Computed values

With r2SCAN meta-GGA, we obtain for V5Au (space group P-3c1) a bulk elastic modulus of 159 GPa.
Calculations on Al2GeN4Zn (space group I-42m) with HSE06 hybrid DFT yield a calculated smallest direct gap of 4.23 eV.
Calculations on C2LaRh(112) surface (space group P41) with r2SCAN meta-GGA yield a surface energy σ of 1.19 J m⁻².
Calculations on HfIrZr(001) surface (space group Pnma) with r2SCAN meta-GGA yield a surface energy σ of 1.90 J m⁻².
With HSE06 with spin-orbit coupling where it matters, at 300 K, we obtain for AlGa3P4 (space group I-42m) a hole density-of-states effective mass (HSE06) of 0.96 m_0.
Calculations on the (010) surface of TiNbO4 (space group Cmmm) with r2SCAN meta-GGA yield a r2SCAN molecular adsorption energy of CH4 of -0.20 eV.
Calculations on Au4K3 (space group Immm) with r2SCAN meta-GGA yield a density of 7.01 g/cm3, a signed distance to the hull of all other phases (positive above) of 55 meV atom⁻¹, a cohesive energy of 2.61 eV/atom and an electronic density of states at the Fermi level N(EF) of 0.17 per eV per atom.
Calculations on As2FeSc6 (space group P-62m) with r2SCAN meta-GGA yield an E_surf for the lowest-energy termination of the most easily formed face of 1.00 J m⁻² and a work function ϕ of the energetically favoured termination of the easiest-to-form crystal face of 3.14 eV.